| formula | symmetry | system | theory | result |
|---|---|---|---|---|
| MgBi2 | C2/m | - | r2SCAN+rVV10 | median-to-maximum ratio of the plasma frequencies along the three principal axes 0.62; total solar absorptance of a smooth, flat surface 32 %; light transmittance τ$_v$ of a layer of thickness 200 nm under daylight illumination 0.00 %; LSPR quality factor −ε′/ε″ (λ = 555 nm) 0.33; reflectance R at λ = 555 nm 67 %; polarization contrast in reflectance at 555 nm 21 points |
| Sr$_2$Hf$_7$O$_{16}$ | R-3 | - | DFT-r2SCAN | computed minimum direct energy gap 5.28 eV |
| alpha-BaZn$_2$As$_2$ | - | - | r2SCAN+rVV10 | mass per unit volume 6.09 g/cm3; energy above the convex hull of competing phases -121 meV per atom; cohesive energy 3.18 eV atom⁻¹ |
| Nd$_3$ZnO | Cmcm | - | DFT-r2SCAN | unscreened plasma frequency ω$_p$ from the r²SCAN functional 2.76 eV; 300 K resistivity of 8-nm-wide square nanowires calculated with the r²SCAN functional 98.5 μΩ cm; Ziman resistivity ρ$_e$-ph at T = 77 K (r²SCAN) 18.23 μΩ cm; electron transport lifetime τ$_{tr}$ at 300 K (Drude model, r2SCAN) 7.0 fs; temperature coefficient of the phonon-limited resistivity at 300 K 0.349 % per K; ρ$_{max}$/ρ$_{min}$ over crystal directions in r2SCAN 1.20 |
| YZr$_2$N$_3$ | P-3m1 | - | DFT-r2SCAN | V/N 12.8 Å^3/atom |
| Mg6Se5S | P31m | temperature: 300 | Boltzmann equation in the hybrid HSE06 | mean phonon thermal conductivity at 300 K from Boltzmann transport with the HSE06 hybrid functional 13.17 W/m·K; lowest principal lattice thermal conductivity (LTC) at 300 K from an HSE06 phonon BTE calculation 12.52 W/m·K; ratio of κ$_L$ along the most conductive direction to that along the least conductive at 300 K (Boltzmann transport, HSE06) 1.16; mean relative phonon linewidth at 300 K (HSE06) 0.9 %; proportion of lattice thermal conductivity due to interband phonon tunnelling at 300 K (Boltzmann transport, HSE06) 1.21 % |
| BiMoSbO$_6$ | C2 | - | DFT-HSE06 | net spin moment 0.00 μ_B/atom |
| Li$_6$Au$_3$Tl | P2$_1$/m | - | G0W0 from r2SCAN | inelastic lifetime τ of 2 eV electrons in the G0W0 approximation 5.1 fs; inelastic mean free path (IMFP) of 2 eV electrons from G₀W₀ 4.0 nm; inelastic mean free path (IMFP) of 5 eV electrons from G₀W₀ 1.0 nm; G0W0 hole lifetime at 2 eV 5.6 fs; hole IMFP at 2 eV (G0W0) 2.6 nm |